DFT results

Ti3Mn (space group Immm, No. 71) by r2SCAN → V/N 15.1 Å3/atom
PdAuIn2 (space group Fm-3m, No. 225) by r2SCAN → V/N 18.7 Å3/atom
TaPd (space group P4/nmm, No. 129) by LDA → V/N 15.7 Å3/atom
AgCd2AlSe4 (space group I-42m, No. 121) by r2SCAN → V/N 26.7 Å3/atom
YInSe3 (space group P3m1, No. 156) by LDA → V/N 27.2 Å3/atom
Al7P4SbAs2 (space group P1, No. 1) by PBEsol → V/N 22.2 Å3/atom
W3Al (space group Pm-3n, No. 223) by r2SCAN → V/N 15.4 Å3/atom
Hf2Zr2O (space group P-3m1, No. 164) by LDA → V/N 17.7 Å3/atom
Al3BN3P (space group P3m1) by PBEsol → V/N 10.9 Å3/atom
Ge3Sn (space group R3m, No. 160) by PET-OMAD-S (machine-learned potential) → V/N 25.7 Å3/atom
MgCdS2 (space group P-4m2) by PET-OMAD-S+D3(BJ) (machine-learned potential) → V/N 22.9 Å3/atom
TiW4 (space group I4/m) by r2SCAN → V/N 15.8 Å3/atom